Calculated properties

At the r2SCAN+D4 level, Mo<sub>4</sub>P<sub>3</sub>Te<sub>2</sub> (space group R-3m, #166) shows a density ρ of 7.54 g/cc, a formation energy with respect to competing phases of 148 meV/atom and a Fermi-level density of states of 0.39 per eV per atom.